gas-phase reaction HfCp2Cl2 + H2O → HfCp2Cl(OH) + HCl
functional: transition-state theory on PBE0-D3(BJ)
remark: not checked against measurements; the saddle lies below the separated products; the barrier from the reactants' complex may be much higher
lg(k′/s⁻¹) at 200 °C and 100 Pa coreactant partial pressure, pseudo-first-order: -1.0
lg(k′/s⁻¹) at 300 °C and 100 Pa coreactant partial pressure, pseudo-first-order: -0.5
lg(k′/s⁻¹) at 400 °C and 100 Pa coreactant partial pressure, pseudo-first-order: -0.1

cubic ordered Mg0.5Zn0.5Ag (No. 225), relaxed using the r2SCAN functional
functional: r2SCAN+SOC
areal ballistic conductance for transport normal to the (001) plane: 0.846 ×10¹⁵ S/m²
areal ballistic conductance for transport normal to the (110) plane: 0.832 ×10¹⁵ S/m²
areal ballistic conductance for transport normal to the (111) plane: 0.870 ×10¹⁵ S/m²